## RhCu (space group I4₁/amd, tetragonal)
PBEsol results
elastic Debye temperature: 391.3 K

## Hf₂PtNiSi₂ (space group R3m, rhombohedral)
PBEsol results
elastic Debye temperature: 346.5 K

## Ru3Ni (space group P-6m2)
PBEsol results
elastic Debye temperature: 526.0 K

## In₄AlPSb₄ (space group Imm2, orthorhombic)
MACE-MPA-0 (machine-learned potential) results
elastic Debye temperature: 204.2 K

## Ba₆Ni₂S₃O₅ (space group C2, monoclinic)
PET-OMat-S (machine-learned potential) results
elastic Debye temperature: 223.3 K

## Rb₅Cl₄I (space group I4/mmm, tetragonal)
PBEsol results
elastic Debye temperature: 153.4 K

## Zr₂Mn₃Ge₄ (space group Fmmm, orthorhombic)
MACE-MPA-0 (machine-learned potential) results
elastic Debye temperature: 424.3 K

## Cs2Y2S3Te (space group P3m1)
PBEsol results
elastic Debye temperature: 243.2 K

## Zn₂BiSbN₄ (space group Pmn2₁, orthorhombic)
MACE-MPA-0+D3(BJ) (machine-learned potential) results
elastic Debye temperature: 306.1 K

## Cd2V2O7 (space group C2/m)
HSE06 results
elastic Debye temperature: 350.4 K

## SrMgSe₂ (space group R3̄m, rhombohedral)
PBEsol results
elastic Debye temperature: 293.9 K

## Y₂GaTe (space group Cmcm, orthorhombic)
PBEsol results
elastic Debye temperature: 295.8 K

## Sr₂Ni₂SnGe₃ (space group Cm, monoclinic)
SevenNet-0 (machine-learned potential) results
elastic Debye temperature: 208.9 K

## ScNiZnAl (space group Imm2, orthorhombic)
PBEsol results
elastic Debye temperature: 410.8 K

## Ga₃NPSb (space group Cm, monoclinic)
MACE-MPA-0 (machine-learned potential) results
elastic Debye temperature: 291.6 K

## HfTiAg₂ (space group P4mm, tetragonal)
PBEsol results
elastic Debye temperature: 301.1 K